Computed values

Formula; Symmetry; Functional; Real relative permittivity (n² − k²) at 633 nm; Imaginary part of the dielectric constant at a wavelength of 633 nm
Ba3LaAl8; R3m; r²SCAN; -6.2; 19
Nb3S4; P63/m; r²SCAN; 9.8; 10
HfNiGe; Pnma; r²SCAN; 4.4; 22
CaMg2Sn2; I4/mmm; r²SCAN; 9.2; 25
Mg2IrAl3; P6_3/mmc; r²SCAN; 4.5; 18
Sr2MgAg3; Cm; r²SCAN; -13; 13
Mg4RhPt2Au; R-3m; r²SCAN; -9.1; 15
Sc6C2SeS3; C2/m; r²SCAN; 7.4; 2.8
Ba3Ga2Si3; Cmcm; r²SCAN; 11; 17
BaSrIn; I4mm; r²SCAN; -5.6; 8.5
Sr3Al2Ge4; C2/m; r²SCAN; 3.4; 11
Rb2In7Bi; P-4m2; r²SCAN; -1.2; 21
ZrIr3Si2; C2/m; r²SCAN; 8.9; 19
Pt3Cu5; C2/m; r²SCAN; -9.3; 19
Ti2CuSi2; C2/m; r²SCAN; 3.4; 19
Y3Au5; P-62m; r²SCAN; -2.7; 8.8
Ta2MoPd; P4/mmm; r²SCAN; 8.6; 25
La3Ni4Zn2; C2/m; r²SCAN; -0.46; 20
Y2Co2Zn; Immm; r²SCAN; 0.00; 20
CeMnNi4; F-43m; r²SCAN; -5.8; 29
Hf4Zr3Ti; Pmm2; r²SCAN; -0.95; 29
YHfRh; Pnma; r²SCAN; 2.1; 18
Zr4RuN2; Cmcm; r²SCAN; -1.6; 18
Fr2YbF4; I4/mmm; r²SCAN; 1.9; 0.37
Ca3Pt2Zn2As4; P-3m1; r²SCAN; 3.3; 7.2
Ba3Zn4Al4; I-43m; r²SCAN; 0.30; 18
NiPd3Cu12; P4/mmm; r²SCAN; -11; 17
NiAl6Ge2; P-62m; r²SCAN; 1.2; 47
Pd8Ga2B; C2/m; r²SCAN; -5.4; 19
CaYAuSn; F-43m; r²SCAN; 2.4; 18
TiPt9Ga2; P4/mmm; r²SCAN; 14; 39
Ca3In5Br12; P-62m; r2SCAN+rVV10; 4.7; 0.25